Compound, Symmetry, System, Functional, Result
V2BS, P63/mmc, -, r2SCAN meta-GGA, formation energy -0.8 eV atom⁻¹
Pt2InSb, P-6m2, -, "phonons alone in PBEsol, at 300 K, with spin-orbit coupling", "resistivity due to phonon scattering at 300 K, calculated with spin-orbit interaction 11.14 uOhm cm; electron mean free path at 300 K including spin-orbit coupling 10.5 nm"
PdZrCl6, P-1, -, HSE06+D3, magnetic moment 0.0 μB/atom
cubic LiIrAl2, Fm-3m, -, "phonons alone in r2SCAN, at 300 K", r2SCAN electron mean free path at 300 K 10.0 nm
trigonal YZnPS, P3m1, temperature: 300, "Boltzmann equation in PET-MAD, on a structure that the potential relaxed and DFT didn't", "MLIP-BTE fraction of phonon thermal conductivity arising from intermode tunneling at 300 K 1 %; relative weight of the four-phonon channel in the scattering of phonons that carry heat, from MLIP-based Boltzmann transport at 300 K 6 %; Λ50 at 300 K (phonon BTE, MLIP) 65.8 nm"
tetragonal Ga2GeTe, I-42d, -, the Wannier-Mott model (on r2SCAN's masses and permittivity), exciton radius in the hydrogenic Wannier-Mott model 240.9 Å; Wannier-Mott exciton binding energy 0.002 eV
tetragonal CaNi2P2, I4/mmm, -, r2SCAN meta-GGA, "electron-phonon resistivity at 300 K along the direction of highest conductivity 9.62 uOhm cm; electrical resistivity anisotropy ratio (max/min) 1.91; r2SCAN electron-phonon resistivity at 77 K in the Ziman approximation 1.79 uOhm cm; temperature coefficient of resistivity (TCR) due to electron-phonon scattering at 300 K, calculated with r2SCAN 0.383 % per K; electron transport lifetime τtr at 300 K (Drude model, r2SCAN) 15.7 fs; plasma energy ħω_p (r2SCAN) 4.70 eV"
rhombohedral LiCdO, R-3m, -, HSE06 hybrid DFT, theoretical min. direct gap 1.29 eV; mass per unit volume 4.96 g/cc; energy above the convex hull of competing phases 214 meV per atom
cubic TiTc3, Fm-3m, -, "a learned potential, on a structure that the potential relaxed and DFT didn't", "volume after relaxation with a machine-learning interatomic potential instead of DFT 14.49 A^3/atom; energy of formation ΔEf from a machine-learned interatomic potential at the geometry optimized with that potential rather than DFT -0.220 eV atom⁻¹; machine-learned force field energy above the hull of competing phases (MLFF-optimised geometry, not optimised by DFT) 58 meV per atom"
NdPaO4, P4/mmm, -, r2SCAN meta-GGA, electronic part of the relative permittivity (εel) 5.11; frequency of the lowest Γ-point optical mode 118 cm⁻¹; highest zone-centre vibrational frequency including the LO shift 621 cm⁻¹; average frequency ω_avg of the polar lattice vibrations 216 cm⁻¹
cubic Zr3Sb, Pm-3n, -, anisotropic Eliashberg theory in PBEsol, anisotropic Eliashberg Tc 11.9 K
trigonal Rb4HgC16, P-3m1, -, r2SCAN meta-GGA, ratio of the second-largest to the largest principal plasma energy 1; color coordinate difference a* − b* 2
hexagonal ordered BSe0.5S0.5, P63mc, -, HSE06 hybrid DFT, theoretical electronic band gap 2.9 eV
Zr5NiBi3, P63/mcm, -, "a learned potential, quasi-harmonic to first order, on a structure that the potential relaxed and DFT didn't", linear thermal expansion coefficient αc at 300 K calculated with a machine learning interatomic potential 14.5 10⁻⁶/K
rhombohedral Au5Cd, R32, -, r2SCAN meta-GGA, bandwidth of hyperbolic dispersion 0.00 eV; chroma in the L*a*b* color space 22; lightness L* 91; a* (redness/greenness) 1; CIELAB yellow-blue coordinate b* 22; minimum ħω_p over polarizations 7.98 eV
orthorhombic LiRhCuGe, Pnma, -, r2SCAN meta-GGA, magnetic moment 0.0 μB/atom
trigonal LaBeGeH, P3m1, -, HSE06 hybrid DFT, formation energy -0.8 eV atom⁻¹
orthorhombic YPdSn, Pnma, -, r2SCAN meta-GGA, formation energy -1.0 eV atom⁻¹
CrVO4-type titanium(III) orthophosphate, -, -, HSE06 hybrid DFT, theoretical min. direct gap 3.28 eV
orthorhombic K2SiSb2, Ibam, -, HSE06 hybrid DFT, theoretical min. direct gap 1.13 eV
tetragonal BaRhN, P4/mmm, -, PBE+D3, mass per unit volume 6.71 g/cc; density of states at the Fermi level 0.33 per eV per atom
monoclinic NbNBr2, P21/m, -, r2SCAN meta-GGA, electronic contribution to the dielectric constant from r2SCAN 4.68
tetragonal Ba4BiNTe, I4mm, element: Ba, "PBEsol, harmonic", "lowest zone-centre optic phonon frequency in PBEsol (negative values denote imaginary modes) 31 cm⁻¹; highest zone-centre vibrational frequency in PBEsol neglecting LO–TO splitting 380 cm⁻¹; PBEsol frequency of the softest cell-doubling mode (negative values denote imaginary modes) 17 cm⁻¹; most negative phonon frequency (PBEsol, 0 if no imaginary modes) 0 cm⁻¹; upper edge of the PBEsol phonon spectrum 407 cm⁻¹; centroid of the PBEsol phonon density of states 106 cm⁻¹"
tetragonal Ta9O21(PO4), I-4, -, HSE06 hybrid DFT, atomic volume 13 A^3/atom